a-SiO2 (4.1 OH/nm²), band of the O-H stretch of hydrogen-bonded OH bonded to Si (the higher in wavenumber of 2 such; one mode per cell) at the reacting site before the step O-H* + SiMe3(NC4H8) → O-SiMe2(NC4H8)* + CH4, 1.5 nm² per periodic cell
functional: rev-vdW-DF2
remark: one small patch, and a learned potential made the glass
average length of the stretching bonds: 0.985 angstrom

h-BN (space group P63/mmc), C on B's site next to Mg on B's site, at the measured lattice, charge -1, spin 1/2, about C1 symmetry, nucleus: Mg with 4 N at 1.88 to 2.23 Å, part of the defect, 2.75 Å from the atom with the most spin
functional: r2SCAN on HSE06 geometries
remark: this charge is never the stable one
²⁵Mg nuclear quadrupole coupling constant: 9.32 MHz
net spin within the atom's Voronoi cell: 0.022 electrons

complex formation equilibrium [Cr(C2H8NO)(OH)(H2O)4]³⁺ + C2H7NO ⇄ [Cr(C2H7NO)(C2H8NO)(OH)(H2O)2]³⁺ + 2 H2O in aqueous medium, ligand, in any protonation state: ethanolamine
functional: ωB97M-V/SMD//B3LYP-D4 with no outer waters
remark: this method missed its lab check; the method's mean absolute error on like measurements is 9.3 log units
base-10 logarithm of the binding constant K at 25 °C: 8.6
standard Gibbs energy of reaction (ΔrG°) at 25 °C: -49.3 kJ mol⁻¹

ZrSi2 (space group Cmcm), Cr impurity, chemical potentials bounded by the elemental phases or spontaneous vacancy formation, competing compounds not considered
functional: r²SCAN
remark: this method missed its lab check; may not be converged with the cell's size; this route is in doubt
Zr-rich equilibrium activation enthalpy of diffusion via V_Zr, with its most stable site as the zero of energy: 9.31 eV
equilibrium activation energy Q for diffusion via Zr vacancies in the Si-rich limit, measured from its lowest-energy site: 5.94 eV

the reaction NH3* + O* → NH2* + OH* on Sc/Si-terminated ScSi(010) (axes c < a < b)
functional: harmonic transition-state theory on r2SCAN+rVV10//rev-vdW-DF2
remark: the same calculation in rev-vdW-DF2 missed its lab check on barriers; a lower minimum lies just before the saddle
log10(kf/s⁻¹) at 200 °C, per site at unit coverages: 9.1
log10(kf/s⁻¹) at 300 °C, per site at unit coverages: 9.5
log10(kf/s⁻¹) at 400 °C, per site at unit coverages: 9.8

amorphous ternary oxide containing indium and gallium in a mole ratio of 2 to 1, O atom (bonded to 3 In and 1 Ga; 2.95 Å from the defect) at an O vacancy with one H 2.8 Å away (charge -1; as H on metal; the missing O was bonded to 2 In and 2 Ga; the metals nearest to the vacant site are In at 1.8 Å, Ga at 1.9 Å, In at 2.2 Å, Ga at 2.5 Å and Ga at 3.6 Å)
functional: r²SCAN
remark: not checked against measurements; a learned potential made the glass; metals trap two of the electrons, and in HSE06 such forms are almost never as stable as charge +1; includes a lasting rearrangement of the glass; without the cell's charged background, about 0.2 eV higher per unit of positive charge; with the core hole its sign may differ
O 1s XPS binding energy shift (initial-state approximation) referenced to the mean of all O sites in the defect-free film: 0.22 eV
O 1s binding energy shift in the initial-state approximation, relative to the same atom without the defect: 0.09 eV

wurtzite AlN (space group P6_3mc), nitrogen-zirconium pair (N_{i}–Zr_{Al}), charge -1, spin 1/2, about C1 symmetry, nucleus: N with 4 Al at 1.82 to 1.96 Å, 4.5 Å from the atom with the most spin
functional: PBEsol on HSE06 geometries
remark: this charge is never the stable one
isotropic ¹⁴N hfcc: 14.7 MHz
dipolar hyperfine coupling T of ¹⁴N (A∥ = A_iso + 2T): 3.38 MHz
¹⁴N quadrupole coupling constant e²qQ/h: -0.65 MHz
net spin within the atom's Voronoi cell: 0.068 electrons

thermal ALD of ruthenium films on Ru(10-15) from [Ru(acac)3] with consecutive O3 and H2 exposures, doses: 10 Pa for 2 s then 100 Pa for 10 s then 100 Pa for 10 s, with 5 s purges, acac: acetylacetonate
functional: a mean-field microkinetic model on rev-vdW-DF2 (worse than guessing on published processes)
remark: this model missed its lab check; every site acts as a step edge in the model; the precursor already loosens a ligand as it lands; the model has no sink for the precursor's carbon, so any that stays limits growth; no growth of Ru; that may be false, as this functional puts deposition too far uphill; not yet steady
net growth per cycle (GPC) of Ru at 100 °C: 0.033 atoms/nm²

hydroxylated wurtzite ZnO(0001) (5.6 bridging OH/nm²), C atom (bonded to O, and to O and Zn of the surface) of intact adsorbed CO, θ = 0.92 nm⁻²
functional: r2SCAN+rVV10
remark: the slab has an unscreened polarization field; a bond of the surface opens
internuclear distance of the carbon-oxygen bond: 1.26 angstrom
adsorbate–substrate bond distance d(C–O): 1.30 angstrom
adsorbate–substrate bond distance d(C–Zn): 2.08 angstrom
vertical position with respect to the top non-H surface atom prior to adsorption: 0.4 angstrom

substitutional Ti on Si sites at the (101) twin boundary of MnP-type NiSi, one solute per 1.01 nm² of GB, occupying the most loosely packed Si site
functional: r²SCAN
remark: not checked against measurements
impurity segregation energy with respect to a substitutional lattice site in bulk NiSi (negative if bound): -1.03 eV

reaction Rh(EtCp)* + O* → Rh* + cyclo[C(CH2CH3)CH(O)CHCHCH]* on Rh(100)
functional: harmonic transition-state theory on optB88-vdW//rev-vdW-DF2
remark: the same calculation in rev-vdW-DF2 missed its lab check on barriers; the saddle is only one stage's, and another may be higher; DFT didn't follow the whole path
log10(kf/s⁻¹) at 200 °C, per site at unit coverages: -6.7
log10(kf/s⁻¹) at 300 °C, per site at unit coverages: -3.4
log10(kf/s⁻¹) at 400 °C, per site at unit coverages: -1.1
common logarithm of the rate constant of the back reaction in s⁻¹ per site, at 300 °C and unit coverages: 2.7

zincblende ZnSe, hydrogen-aluminum pair (H_{i}–Al_{Zn}), charge 0, C3v symmetry, local vibrational mode: the 2nd highest of 3, a bend or wag of H across its bond to Al, 2-fold degenerate
functional: RPBE at r2SCAN's lattice
harmonic vibrational frequency (64-site supercell, single k-point): 786 cm^-1